{"formula": "nickel niobium oxide (NiNb2O6)", "sg": "C2/c, No. 15", "xc": "r2SCAN+U", "bulk elastic modulus [GPa]": 44}